Simulation summary

[LDA+U] delafossite CuInO2 (space group R-3m), (11-20) surface, 8.4 Å film (remark: doubtful: it includes the strain energy of another functional's geometry): γ_surf = 1.21 J m-2
[DFT (LDA)] (100)-oriented palladium diselenide surface (space group #205), film thickness 9.3 Å (remark: doubtful: it includes the strain energy of another functional's geometry): γ_surf = 0.50 J m-2